Task: estimate the PBEsol result for WV$_{3}$C$_{4}$ (Pmm2) (remark: doubtful).
Answer: room-temperature resistivity 54.6 μΩ cm

Q: What does PBEsol give for MgHfIrZn (F$\bar{4}$3m)?
A: The room-temperature resistivity is 28.5 μΩ cm.

Task: estimate the r2SCAN result for SrZnPdGe$_{2}$ (I$\bar{4}$m2).
Answer: room-temperature resistivity 20.1 μΩ cm

Task: estimate the PBEsol result for TaWMo$_{2}$As$_{4}$ (Pmm2) (at the lattice parameters of TaWMo$_{2}$P$_{4}$).
Answer: room-temperature resistivity 17.1 μΩ cm

Q: What does PBEsol give for VTaRh$_{6}$ (P4/mmm)?
A: The room-temperature resistivity is 9.9 μΩ cm.

Q: What does PBEsol give for ZrNbSiC (P$\bar{6}$m2)?
A: The room-temperature resistivity is 35.5 μΩ cm.

Task: estimate the r2SCAN result for WGeSi (P4/mmm).
Answer: room-temperature resistivity 16.8 μΩ cm

Q: What does PBEsol give for Nb4InZnC2 (P-6m2)?
A: The room-temperature resistivity is 33.5 μΩ cm.

Task: estimate the r2SCAN result for AlLa (Pm-3m) (on the lattice of MgLa).
Answer: room-temperature resistivity 31.9 μΩ cm

Task: estimate the PBEsol result for TaVN (P-3m1).
Answer: room-temperature resistivity 21.1 μΩ cm

Task: estimate the PBEsol result for Y$_{2}$LaSi$_{6}$ (P6/mmm).
Answer: room-temperature resistivity 29.4 μΩ cm

Q: What does r2SCAN give for ordered ScTe$_{0.5}$Se$_{0.5}$ (P$\bar{6}$m2) (uniaxially strained by +3% along [0001])?
A: The room-temperature resistivity is 54.0 μΩ cm.

Task: estimate the PBEsol result for TaNbCN (Pmm2).
Answer: room-temperature resistivity 20.6 μΩ cm

Q: What does r2SCAN give for CaLuGaSi (Amm2)?
A: The room-temperature resistivity is 59.5 μΩ cm.

Task: estimate the PBEsol result for HfNb3Ti2N6 (P3m1).
Answer: room-temperature resistivity 61.6 μΩ cm

Q: What does r2SCAN give for tetragonal MgAuCu₂ (I4̄m2)?
A: The room-temperature resistivity is 4.1 μΩ cm.

Q: What does PBEsol give for La$_{2}$CuAu (Amm2) (at the lattice parameters of La$_{2}$PtAu)?
A: The room-temperature resistivity is 65.0 μΩ cm.

Task: estimate the PBEsol result for Ru$_{2}$SiP (P4/mmm).
Answer: room-temperature resistivity 20.1 μΩ cm

Q: What does r2SCAN give for LaTiIr$_{2}$Ga (I$\bar{4}$m2)?
A: The room-temperature resistivity is 58.9 μΩ cm.

Q: What does r2SCAN give for Ti$_{2}$Mo$_{2}$Rh (I4/mmm)?
A: The room-temperature resistivity is 13.0 μΩ cm.

Task: estimate the PBEsol result for PtAu3 (Pmmm).
Answer: room-temperature resistivity 3.3 μΩ cm

Task: estimate the PBEsol result for Au$_{3}$Ag (Pmm2).
Answer: room-temperature resistivity 3.3 μΩ cm

Q: What does r2SCAN give for TiHf$_{2}$B$_{6}$ (P6/mmm) (at the lattice parameters of ScHf$_{2}$B$_{6}$)?
A: The room-temperature resistivity is 7.2 μΩ cm.

Q: What does PBEsol give for Ca$_{2}$RhAgN (P4/mmm)?
A: The room-temperature resistivity is 8.1 μΩ cm.